Computed values

## In2Ga4Te5Se (space group Cm)
OFR2 results
harmonic average of the effective mass of holes over crystal directions: 0.387 m0

## SnS (space group P21/m), on the lattice of SnSe
LDA results
harmonic average of the effective mass of holes over crystal directions: 0.279 m0
expt.: unstrained SnS (orthorhombic, Pnma): hole mass 0.95 m_e (density-of-states)

## CdIn4P4S (space group R3m)
r2SCAN results
calculated band gap: 0.92 eV

## CaO6Cl2 (space group C2/c, No. 15), in the CaO6Br2 lattice
HSE06 results
calculated band gap: 6.80 eV

## Sn2CdBr6 (space group P-31m, No. 162)
mBEEF results
harmonic average of the effective mass of holes over crystal directions: 0.822 m0

## TiMnRh2 (space group P4/mmm, No. 123)
MACE-MPA-0 (machine-learned potential) results
remark: not the ground state
elastic constant C44: 102.7 GPa
ν (Hill average): 0.365
longitudinal sound speed in the polycrystalline material: 5.489 km s⁻¹
polycrystalline shear wave velocity: 2.528 km s⁻¹
Debye temperature from elastic constants: 348.4 K

## C24H20Si (space group P-42_1c, No. 114), under biaxial strain of +1% in the (110) plane
r2SCAN+D3(BJ) results
remark: doubtful: the cell isn't fully relaxed
average electron effective mass: 1.93 m0

## La2CuAu3Sn4 (space group P-4m2, No. 115), under biaxial strain of -0.8% in the (110) plane
r2SCAN results
lattice parameter a: 4.595 Å
lattice parameter c: 11.21 Å
crystallographic density Dx: 9.870 g/cm^3
mean nearest-neighbour (NN) spacing: 2.840 Å
distance from tin to the closest atom in its first coordination shell: 2.640 Å
first-shell Sn bond distance (max.): 2.791 Å